{"compound": "m-HfO2", "system": "Au_Hf, charge -2, spin 1/2, about C1 symmetry, nucleus: O with 2 Hf at 1.99 to 2.06 Å and 1 Au at 2.08 Å, 2.08 Å from the atom with the most spin", "method": "HSE06", "isotropic part of the ¹⁷O hyperfine tensor [MHz]": -74.1, "oxygen-17 anisotropic hyperfine constant b, defined by A∥ = a + 2b [MHz]": -18.4, "¹⁷O nuclear quadrupole coupling e²Qq/h [MHz]": -3.61, "asymmetry parameter η": 0.28, "Voronoi spin population of the atom [electrons]": 0.112, "net s-electron spin within the atom's projector augmented-wave sphere [electrons]": 0.009}
{"compound": "low quartz (SiO2)", "system": "Mg_Si-N_O pair, charge +1, spin 1, about C1 symmetry, nucleus: O with 2 Si at 1.60 to 1.64 Å, 2.82 Å from the atom with the most spin", "method": "r²SCAN on HSE06 geometries", "remark": "in a test radical the isotropic part was over 25% off the all-electron value", "isotropic part of the ¹⁷O hyperfine tensor [MHz]": -4.00, "oxygen-17 anisotropic hyperfine constant b, defined by A∥ = a + 2b [MHz]": -0.88}